DFT results

crystal; symmetry; method; plasma energy of the free electrons [eV]
orthorhombic SrMgPd; No. 62; r2SCAN, from the optical spectrum; 3.98
trigonal NiAuGe₂; No. 164; r2SCAN, from the optical spectrum; 6.26
rhombohedral Sc₅SbSe₄; No. 166; r2SCAN+rVV10, from the optical spectrum; 4.27
rhombohedral Sc₄CoNi₂; No. 166; r2SCAN, from the optical spectrum; 3.42
TiTa5C5; C2/m; r2SCAN, from the optical spectrum; 3.94
cubic Sc₄RhIn; No. 216; r2SCAN, from the optical spectrum; 1.05
Ca3Cu2Ge3; Cmcm; r2SCAN, from the optical spectrum; 3.37
orthorhombic HfTa₃C₄; No. 65; r2SCAN, from the optical spectrum; 6.62
cubic MnGa₄; No. 229; r2SCAN, from the optical spectrum; 4.11
Hf3As2; Pnma; r2SCAN, from the optical spectrum; 2.29
tetragonal SrCu₂Sb₂; No. 129; r2SCAN, from the optical spectrum; 4.70
Pr3Rh7Pd2; R-3m; r2SCAN, from the optical spectrum; 3.38